Calculated properties

[DFT-HSE06] HfPd2In [P4/mmm], (110) surface, 4.7 Å film: E_vac − E_F = 4.18 eV
[DFT-r2SCAN] Pd2Pt3(110) slab [I4/mmm], 3.9 Å thick film: E_vac − E_F = 5.55 eV
[HSEsol] MgLa2 [P4/mmm], (110) surface, 10.6 Å film: E_vac − E_F = 3.06 eV
[DFT-r2SCAN] CrIr(100) slab [Pmma], 12.5 Å thick film: E_vac − E_F = 4.92 eV
[DFT-PBEsol] CaIn2Ir4Sn4(001) slab [I-42m], 4.8 Å thick film: E_vac − E_F = 4.57 eV
[r2SCAN+rVV10] MnV10(001) slab [C2/m], 4.9 Å thick film (remark: doubtful): E_vac − E_F = 3.93 eV
[DFT-PBEsol] Au2Ag [Pnma], (100) surface, 11.6 Å film (remark: doubtful: the k-mesh, or the interpolation on it, may be too coarse): E_vac − E_F = 4.77 eV
[DFT-HSE06] RhRu5(10-10) slab [R32], 5.4 Å thick film: E_vac − E_F = 4.56 eV
[DFT-r2SCAN] Hf2Co2In [P4/mbm], (100) surface, 10.6 Å film: E_vac − E_F = 3.65 eV
[DFT-r2SCAN] PdAgSn4 [P4/mmm], (101) surface, 15.1 Å film: E_vac − E_F = 4.28 eV
[DFT-r2SCAN] Ag2Ga2Zn3(001) slab [C2/m], 13.0 Å thick film: E_vac − E_F = 4.52 eV
[DFT-HSE06] CrNi3Pt(010) slab [C2/m], 5.4 Å thick film: E_vac − E_F = 4.70 eV
[DFT-r2SCAN] CuPdSc(100) slab [Cmcm], 6.4 Å thick film: E_vac − E_F = 4.11 eV
[DFT-r2SCAN] Al2CuPtRu2(110) slab [P4/mmm], 6.4 Å thick film: E_vac − E_F = 4.85 eV
[mBEEF] In2Ir(101) slab [I4/mcm], 10.7 Å thick film: E_vac − E_F = 4.52 eV
[DFT-HSE06] CaRh5Y4(110) slab [P4/mmm], 4.8 Å thick film: E_vac − E_F = 3.23 eV
[DFT-HSE06] RhSc2Zn(110) slab [Fm-3m], 11.5 Å thick film: E_vac − E_F = 3.70 eV
[MS-PBEl] Cr3V4(010) slab [Cm], 5.8 Å thick film: E_vac − E_F = 3.84 eV
[DFT-PBEsol] BCaIr(100) slab [C2/m], 7.0 Å thick film: E_vac − E_F = 4.20 eV
[DFT-r2SCAN] CuIn2Pd3(110) slab [P4/mmm], 4.6 Å thick film (remark: doubtful): E_vac − E_F = 4.54 eV
[DFT-PBEsol] C2InSZr4(11-20) slab [P-6m2], 6.7 Å thick film: E_vac − E_F = 3.25 eV
[N12] Ru6SiV5(010) slab [Cmmm], 12.7 Å thick film: E_vac − E_F = 4.40 eV
[HSE03] La5PtZn4(110) slab [P4/mmm], 7.8 Å thick film: E_vac − E_F = 3.03 eV
[DFT-r2SCAN] Ag5BiTe6 [C2/m], (010) surface, 12.4 Å film: E_vac − E_F = 4.88 eV
[DFT-r2SCAN] Ga2PdSc3, thin (101)-oriented layer, ≈9-Å-thick layer, film plane {310} in the underlying cubic frame, outermost Ga exchanged for Al: E_vac − E_F = 3.51 eV
[DFT-r2SCAN] Ge2Y3(100) slab [P4/mbm], 11.3 Å thick film: E_vac − E_F = 3.09 eV
[rev-vdW-DF2] Cd2Th(10-11) slab [P6/mmm], 15.9 Å thick film: E_vac − E_F = 3.90 eV
[DFT-PBEsol] In3Zr5(110) slab [Fmmm], 10.2 Å thick film: E_vac − E_F = 4.21 eV
[DFT-HSE06] Ta8Pt [I4/mmm], (100) surface, 9.6 Å film: E_vac − E_F = 3.79 eV
[MS-PBEl] Al4Cu(10-11) slab [R-3m], 12.1 Å thick film: E_vac − E_F = 4.18 eV
[DFT-PBEsol] Mo2Rh2Pt5 [C2/m], (100) surface, 4.1 Å film: E_vac − E_F = 5.19 eV
[DFT-r2SCAN] RhW, thin (110)-oriented layer, ≈8-Å-thick layer, film plane {100} in the underlying cubic frame, outermost Rh exchanged for Ni: E_vac − E_F = 4.32 eV